θ-aluminum(III) oxide [C2/m], Mg_Al, 6-fold O-coordinated Al site, mean distance 1.93 Å, total magnetic moment 1 μB for q = 0 and 0 μB for q = -1 by r2SCAN (remark: depends on the cell's size; such values missed their lab check) => effective phonon frequency ħΩ for charge state 0 in the 0/-1 configuration coordinate diagram 48 meV, Franck–Condon shift dFC in charge state -1, from the geometry of charge state 0 0.41 eV, S (q = -1, from the q = 0 geometry) 4.2, effective phonon frequency ħΩ for charge state -1 in the 0/-1 configuration coordinate diagram 61 meV, photoluminescence linewidth at 0 K for recombination of a conduction-band electron with the defect in charge state 0 0.48 eV
gallium mononitride (GaN), (Li_Ga–Al_Ga) defect complex, total magnetic moment 2 μB for q = 0 and 1 μB for q = -1 by DD-r2SCAN (remark: such values missed their lab check) => effective phonon frequency ħΩ for charge state 0 in the 0/-1 configuration coordinate diagram 35 meV, Franck–Condon shift dFC in charge state -1, from the geometry of charge state 0 0.74 eV, S (q = -1, from the q = 0 geometry) 16, effective phonon frequency ħΩ for charge state -1 in the 0/-1 configuration coordinate diagram 42 meV, photoluminescence linewidth at 0 K for recombination of a conduction-band electron with the defect in charge state 0 0.42 eV